First-principles data

1. elementary step Mo(C6H6)2* → Mo(C6H6)* + C6H6* over Mo(110) in the presence of 9.1 preadsorbed NH species per nm², slab area 1.75 × 10⁻¹⁴ cm² per cell: harmonic transition-state theory on RPBE//rev-vdW-DF2 (remark: the layer has a lower arrangement that the search missed; the barrier may be too high, as the path starts above the reactants' lowest state; the saddle has no imaginary mode on a rigid slab; any barrier to entering the layer is left out; DFT didn't follow the whole path; may be too fast, as any rise to the separated fragments isn't counted) log10(reaction probability per collision from the gas) at 300 °C, site blocking by the layer ignored -22.9
2. reaction N2H4* → 2 NH2* on Ru(0001) precovered with 3.1 Me-amd per nm², 1.59 nm² cell, Me-amd: N,N'-dimethylacetamidinate: harmonic transition-state theory on optB88-vdW//rev-vdW-DF2 (remark: the same calculation in rev-vdW-DF2 missed its lab check on clean surfaces' barriers; any barrier to entering the layer is left out) log10(reaction probability per collision from the gas) at 300 °C, site blocking by the layer ignored -2.6
3. splitting of surface-bound SiHCl3 into adsorbed SiCl3 and one hydrogen adatom on the silicon-terminated (112) face of tetragonal WSi2 precovered with 14.5 fluorine atoms per square nanometer, slab area 1.24 × 10⁻¹⁴ cm² per cell: harmonic transition-state theory on r2SCAN+rVV10//rev-vdW-DF2 (remark: the same calculation in rev-vdW-DF2 missed its lab check on clean surfaces' barriers; the layer has a lower arrangement that the search missed; the surface itself rearranges; counts from the reactant's rearranged layer; may include a further rebuilding of the surface; the barrier may be too low, as DFT didn't follow the whole path; may be too fast, as any rise to the separated fragments isn't counted) log10(reaction probability per collision from the gas) at 300 °C, site blocking by the layer ignored -13.7
4. reaction RhCp(CO)2* → Rh(cyclo[CCHCHCHCH])(CO)2* + H* on Rh(211) precovered with 1.7 (Cp) per nm², slab area 1.78 × 10⁻¹⁴ cm² per cell: harmonic transition-state theory on optB88-vdW//rev-vdW-DF2 (remark: the same calculation in rev-vdW-DF2 missed its lab check on clean surfaces' barriers; the layer rearranges into a higher form than its reference, and a lower one may exist; the search may have missed a lower arrangement of the layer; the barrier may be too low, as DFT didn't follow the whole path; DFT didn't follow the whole path; the saddle is mainly another motion than the bond's breaking; may be too fast, as any rise to the separated fragments isn't counted) log10(reaction probability per collision from the gas) at 300 °C, site blocking by the layer ignored 0.0
5. (CH3)3CNH2(ads) → CH3C(CH2)(CH3)NH2(ads) + H(ads) on MeCp-covered Ir(111) (1.9 MeCp/nm²), slab area 1.61 × 10⁻¹⁴ cm² per cell: harmonic transition-state theory on RPBE//rev-vdW-DF2 (remark: any barrier to entering the layer is left out; may be too fast, as any rise to the separated fragments isn't counted) log10(reaction probability per collision from the gas) at 300 °C, site blocking by the layer ignored -16.5
6. decomposition of Si3H8* to SiH3SiHSiH3* + H* over silicon-terminated NbSi2(10-12) with preadsorbed bromine (6.5 atoms/nm²), slab area 1.53 × 10⁻¹⁴ cm² per cell: harmonic transition-state theory on r2SCAN+rVV10//rev-vdW-DF2 (remark: the same calculation in rev-vdW-DF2 missed its lab check on clean surfaces' barriers; the surface itself rearranges; the layer rearranges into a higher form than its reference, and a lower one may exist; the barrier may be far too high, as the top wasn't joined to the reactant; getting through the layer probably has a higher barrier; no saddle, as the path falls straight to the products) log10(reaction probability per collision from the gas) at 300 °C, site blocking by the layer ignored -11.9
7. decomposition of AlCl3* to AlCl2* + Cl* over aluminum-terminated RuAl(100) with preadsorbed fluorine (13.0 atoms/nm²), slab area 1.07 × 10⁻¹⁴ cm² per cell: harmonic transition-state theory on RPBE//rev-vdW-DF2 (remark: the barrier may be too high, as the path starts above the reactants' lowest state; the saddle has no imaginary mode on a rigid slab; the surface itself rearranges; the layer rearranges into a higher form than its reference, and a lower one may exist; any barrier to entering the layer is left out; may be too fast, as any rise to the separated fragments isn't counted) log10(reaction probability per collision from the gas) at 300 °C, site blocking by the layer ignored -9.1